DFT results

Task: estimate the BEEF-vdW result for Mg3AuZn2 (110) in P4/mmm (7.0-Å-thick slab).
Answer: surface energy γ 0.75 J/m²

Q: What does MACE-MPA-0 (machine-learned potential) give for a neutral germanium vacancy defect (Vac_Ge) (site 2 of 3) in MgFe6Ge6 in P6/mmm (39-atom cell, chemical potentials of the pure elements)?
A: The E_f is 1.74 eV.

Q: What does rev-vdW-DF2 give for V3Te2 in Fmmm (remark: doubtful: it relaxed to a cell whose proportions differ from the given one's by over 8%)?
A: The N(E) within ~0.4 eV of EF is 0.732 states/eV per atom.

Q: What does HSE06 give for W3Cr2 in P4/mmm?
A: The N(E) within ~0.2 eV of EF is 0.319 states/eV per atom.

Q: What does PBEsol give for the (010) surface of BaIn4Sb2 in C2/m (7.6 Å film)?
A: The computed bandgap is 0.00 eV.

Q: What does r2SCAN+SOC give for a 2D sheet of GeTe in R-3m (4 layers thick)?
A: The N(E) within ~0.2 eV of EF is 0.045 states/eV per atom.

Task: estimate the r2SCAN result for neutral tantalum on the aluminum site (Ta_Al) in TaZnAl2 in P4/mmm (supercell of 32 atoms).
Answer: average outward movement of the atoms coordinating the defect site 0.005 Å and largest atomic shift in the host crystal 0.060 Å

Task: estimate the PBEsol result for the (11-20) surface of Zr3MoAl2N2 in P3m1 (6.4 Å film).
Answer: work function Φ 3.24 eV